Calculated properties

Calculations on the reaction Hf(NMe2)4 → C8H23HfN4* + H* (by C-H scission; Hf(NMe2)4 = tetrakis(dimethylamido)hafnium) at a full inhibitor layer of (dimethylamino)trimethylsilane (bound by SiMe3(NMe2) → SiC5H14N* + ½ H2; 1.9 per nm²), less one molecule per cell, on bare Ru(0001) (1.57 nm² cell) with r2SCAN+rVV10 (remark: an unconfirmed saddle; the inhibitors move aside, over an unknown barrier) yield a r‡(C–H) for the reacting atoms of 1.52 Å, a r‡(H–Ru) for the reacting atoms of 1.68 Å and a r‡(C–Ru) for the reacting atoms of 2.28 Å.
With ωB97M-V//ωB97X-D3(BJ), we obtain for gaseous FeH(CO)4⁻ (anion of: tetracarbonylhydridoiron) a spin multiplicity of the lowest electronic state of 1.
With HSE06 hybrid DFT, we obtain for Si on B's site in BN (F-43m) (remark: this charge state isn't settled) a r_min(Si–N), charge state q = +1 of 1.68 Å, an off-centre displacement of the Si atom at charge +1 of 0.00 Å, a r_min(Si–N), charge state q = -1 of 1.70 Å and an off-centre displacement of the Si atom at charge -1 of 0.22 Å.
With detailed balance with unit sticking on optB88-vdW//rev-vdW-DF2, we obtain for CH4 adsorbed on W(110) (remark: the same calculation in rev-vdW-DF2 missed its lab check on binding energies) a log10 of the desorption rate constant in s⁻¹ at 200 °C of 10.9, a log10 of the desorption rate constant in s⁻¹ at 300 °C of 11.0 and a log10 of the desorption rate constant in s⁻¹ at 400 °C of 11.0.